DFT results

r²SCAN predicts that monoclinic (P21/c) Hf0.5Zr0.5O2 with Gd on 6.25% of the cation sites and compensating vacancies on 1.56% of the O sites (stress-free, one quasi-random Hf15Zr15Gd2O63 cell) (remark: not checked against measurements) has a pseudocubic short-axis length of 5.173 Å, an intermediate pseudo-cubic cell parameter of 5.213 Å and a longest pseudocubic axis of 5.344 Å. r²SCAN+rVV10 predicts that the tetragonal (P42/nmc) phase of HfO₂ with cation-site Ta on 12.5% of cation sites and anion-site N on 6.25% of anion sites (unstressed, disorder represented by a single Hf₂₈Ta₄O₆₀N₄ quasirandom cell) (remark: not checked against measurements; the tetragonal cell is distorted, and is tetragonal only on average) has a pseudocubic short-axis length of 5.051 Å, an intermediate pseudo-cubic cell parameter of 5.060 Å and a longest pseudocubic axis of 5.202 Å. LDA predicts that tetragonal (P42/nmc) Hf₀.₅Zr₀.₅O₂:Fe with Fe at a cation-site fraction of 6.25% and compensating V_O at an O-site fraction of 1.56% (unstressed, disorder represented by a single Hf₁₅Zr₁₅Fe₂O₆₃ quasirandom cell) (remark: not checked against measurements) has a pseudocubic short-axis length of 5.014 Å, an intermediate pseudo-cubic cell parameter of 5.015 Å and a longest pseudocubic axis of 5.096 Å. PBEsol predicts that ZrO₂:Al (Pca2₁, 6.25% cation-site substitution, 1.56% of O sites vacant for charge balance) (εxx = εyy = -1% referred to the polar phase's (001) plane, this phase's own lowest-energy orientation, one SQS realization, Zr₃₀Al₂O₆₃) (remark: not checked against measurements) has a pseudocubic short-axis length of 4.983 Å, an intermediate pseudo-cubic cell parameter of 5.088 Å and a longest pseudocubic axis of 5.188 Å. r²SCAN+rVV10 gives tetragonal (P42/nmc) ZrO2 with Gd on 6.25% of the cation sites and compensating vacancies on 1.56% of the O sites (clamped to the polar phase's (111) plane at +2% biaxial strain, in its own lowest orientation, one quasi-random Zr30Gd2O63 cell) (remark: not checked against measurements; the tetragonal cell is distorted, and is tetragonal only on average) a pseudocubic short-axis length of 5.137 Å, an intermediate pseudo-cubic cell parameter of 5.155 Å and a longest pseudocubic axis of 5.242 Å. r²SCAN+rVV10 predicts that the antipolar Pbca phase of ZrO₂ with Y substituted on 6.25% of the cation sites and 1.56% of the O sites vacant for charge compensation (εxx = εyy = +3% referred to the polar phase's (001) plane, this phase's own lowest-energy orientation, one SQS realization, Zr₃₀Y₂O₆₃) (remark: not checked against measurements) has a pseudocubic short-axis length of 4.927 Å, an intermediate pseudo-cubic cell parameter of 5.229 Å and a longest pseudocubic axis of 5.439 Å. r²SCAN gives tetragonal (P42/nmc) Hf₀.₅Zr₀.₅O₂:Al with Al at a cation-site fraction of 6.25% and compensating V_O at an O-site fraction of 1.56% (εxx = εyy = -1% referred to the polar phase's (111) plane, this phase's own lowest-energy orientation, one SQS realization, Hf₁₅Zr₁₅Al₂O₆₃) (remark: not checked against measurements; the tetragonal cell is distorted, and is tetragonal only on average) a pseudocubic short-axis length of 5.059 Å, an intermediate pseudo-cubic cell parameter of 5.083 Å and a longest pseudocubic axis of 5.214 Å. HSE06 gives tetragonal (P42/nmc) Hf₀.₅Zr₀.₅O₂:Be with Be at a cation-site fraction of 3.12% and compensating V_O at an O-site fraction of 1.56% (unstressed, disorder represented by a single Zr₁₆Hf₁₅BeO₆₃ quasirandom cell) (remark: not checked against measurements; the tetragonal cell is distorted, and is tetragonal only on average) a pseudocubic short-axis length of 5.071 Å, an intermediate pseudo-cubic cell parameter of 5.073 Å and a longest pseudocubic axis of 5.200 Å. r²SCAN gives monoclinic (P21/c) Hf0.5Zr0.5O2 with Y on 12.5% of the cation sites and Nb on 12.5% of the cation sites (stress-free, one quasi-random Hf12Zr12Y4Nb4O64 cell) (remark: not checked against measurements) a pseudocubic short-axis length of 5.150 Å, an intermediate pseudo-cubic cell parameter of 5.220 Å and a longest pseudocubic axis of 5.331 Å. r²SCAN predicts that the tetragonal P42/nmc phase of ZrO₂ with 3.12% of the O sublattice left vacant without charge compensation (epitaxially constrained to the polar phase's 0% biaxially strained (111) plane, in its own most stable orientation, Zr₃₂O₆₂ cell) (remark: not checked against measurements) has a pseudocubic short-axis length of 5.086 Å, an intermediate pseudo-cubic cell parameter of 5.088 Å and a longest pseudocubic axis of 5.223 Å. LDA gives antipolar Pbca Hf₀.₅Zr₀.₅O₂ co-doped with 6.25% La and 3.12% Ge on the cation sublattice and charge-compensated by 1.56% vacancies on the O sublattice (unstressed, disorder represented by a single Zr₁₅Hf₁₄La₂GeO₆₃ quasirandom cell) (remark: not checked against measurements) a pseudocubic short-axis length of 4.994 Å, an intermediate pseudo-cubic cell parameter of 5.052 Å and a longest pseudocubic axis of 5.201 Å. LDA gives antipolar orthorhombic (Pbca) HfO2 with Al on 6.25% of the cation sites and compensating vacancies on 1.56% of the O sites (clamped to the polar phase's (111) plane at +3% biaxial strain, in its own lowest orientation, one quasi-random Hf30Al2O63 cell) (remark: not checked against measurements) a pseudocubic short-axis length of 5.018 Å, an intermediate pseudo-cubic cell parameter of 5.024 Å and a longest pseudocubic axis of 5.211 Å. r²SCAN predicts that antipolar orthorhombic (Pbca) Hf₀.₅Zr₀.₅O₂ where Y occupies 6.25% of the cation sites and the O sublattice has 1.56% compensating and 3.12% uncompensated vacancies (unstressed, disorder represented by a single Hf₁₅Zr₁₅Y₂O₆₁ quasirandom cell) (remark: not checked against measurements) has a pseudocubic short-axis length of 5.049 Å, an intermediate pseudo-cubic cell parameter of 5.087 Å and a longest pseudocubic axis of 5.260 Å. r²SCAN+rVV10 predicts that Fe-doped m-ZrO₂ (P21/c), 6.25 cat% Fe, with 1.56% compensating O vacancies (unstressed, disorder represented by a single Zr₃₀Fe₂O₆₃ quasirandom cell) (remark: not checked against measurements) has a pseudocubic short-axis length of 5.131 Å, an intermediate pseudo-cubic cell parameter of 5.200 Å and a longest pseudocubic axis of 5.298 Å. r²SCAN+rVV10 predicts that monoclinic (P21/c) HfO2 with Sr on 3.12% of the cation sites and compensating vacancies on 1.56% of the O sites (clamped to the polar phase's (001) plane at -1% biaxial strain, in its own lowest orientation, one quasi-random Hf31SrO63 cell) (remark: not checked against measurements) has a pseudocubic short-axis length of 4.972 Å, an intermediate pseudo-cubic cell parameter of 5.191 Å and a longest pseudocubic axis of 5.299 Å. r²SCAN+rVV10 predicts that Pbca Hf₀.₅Zr₀.₅O₂ with 12.5% Mo on the cation sublattice and 6.25% of the cation sites left vacant for charge compensation (unstressed, disorder represented by a single Zr₁₄Hf₁₂Mo₄O₆₄ quasirandom cell) (remark: not checked against measurements) has a pseudocubic short-axis length of 4.981 Å, an intermediate pseudo-cubic cell parameter of 5.049 Å and a longest pseudocubic axis of 5.231 Å. r²SCAN gives Te-doped orthorhombic Pbcn Hf₀.₅Zr₀.₅O₂ with 12.5% of cation sites doped (unstressed, disorder represented by a single Hf₁₄Zr₁₄Te₄O₆₄ quasirandom cell) (remark: not checked against measurements) a pseudocubic short-axis length of 5.022 Å, an intermediate pseudo-cubic cell parameter of 5.236 Å and a longest pseudocubic axis of 5.668 Å. HSE06 predicts that tetragonal (P42/nmc) Hf₀.₅Zr₀.₅O₂:Gd with Gd at a cation-site fraction of 12.5% and compensating V_O at an O-site fraction of 3.12% (unstressed, disorder represented by a single Hf₁₄Zr₁₄Gd₄O₆₂ quasirandom cell) (remark: not checked against measurements; the tetragonal cell is distorted, and is tetragonal only on average; nearer to cubic than to tetragonal) has a pseudocubic short-axis length of 5.129 Å, an intermediate pseudo-cubic cell parameter of 5.143 Å and a longest pseudocubic axis of 5.144 Å. r²SCAN gives tetragonal (P42/nmc) ZrO2 with Ce on 6.25% of the cation sites, with the dopants filling adjacent cation planes in turn, normal to the polar phase's b axis (stress-free, Zr30Ce2O64 cell) a pseudocubic short-axis length of 5.115 Å, an intermediate pseudo-cubic cell parameter of 5.115 Å and a longest pseudocubic axis of 5.245 Å. HSE06 predicts that the tetragonal polymorph of Hf₀.₅Zr₀.₅O₂ (P42/nmc) with 6.25% of its cation sites taken by Ga and 6.25% by Ta (unstressed, disorder represented by a single Hf₁₄Zr₁₄Ga₂Ta₂O₆₄ quasirandom cell) (remark: not checked against measurements; the tetragonal cell is distorted, and is tetragonal only on average) has a pseudocubic short-axis length of 5.062 Å, an intermediate pseudo-cubic cell parameter of 5.094 Å and a longest pseudocubic axis of 5.255 Å. r²SCAN+rVV10 gives antipolar o-Hf₀.₅Zr₀.₅O₂ (Pbca) with Ce substituted at 6.25% of the cation sites (εxx = εyy = +1% referred to the polar phase's (111) plane, this phase's own lowest-energy orientation, one SQS realization, Hf₁₅Zr₁₅Ce₂O₆₄) (remark: not checked against measurements) a pseudocubic short-axis length of 5.075 Å, an intermediate pseudo-cubic cell parameter of 5.108 Å and a longest pseudocubic axis of 5.279 Å. r²SCAN predicts that antipolar o-Hf₀.₅Zr₀.₅O₂ (Pbca) with Si substituted at 6.25% of the cation sites (εxx = εyy = +1% referred to the polar phase's (111) plane, this phase's own lowest-energy orientation, one SQS realization, Hf₁₅Zr₁₅Si₂O₆₄) (remark: not checked against measurements) has a pseudocubic short-axis length of 5.054 Å, an intermediate pseudo-cubic cell parameter of 5.094 Å and a longest pseudocubic axis of 5.253 Å. r²SCAN+rVV10 predicts that Mg-doped m-HfO₂ (P21/c), 3.12 cat% Mg, with 1.56% compensating O vacancies (εxx = εyy = 0% referred to the polar phase's (111) plane, this phase's own lowest-energy orientation, one SQS realization, Hf₃₁MgO₆₃) (remark: not checked against measurements; the monoclinic phase is strongly distorted) has a pseudocubic short-axis length of 5.044 Å, an intermediate pseudo-cubic cell parameter of 5.158 Å and a longest pseudocubic axis of 5.378 Å. r²SCAN predicts that aluminum and tantalum co-doped HfO₂, antipolar orthorhombic phase (Pbca), at 12.5% and 12.5% of cation sites, respectively (unstressed, disorder represented by a single Hf₂₄Al₄Ta₄O₆₄ quasirandom cell) (remark: not checked against measurements) has a pseudocubic short-axis length of 4.945 Å, an intermediate pseudo-cubic cell parameter of 5.020 Å and a longest pseudocubic axis of 5.169 Å.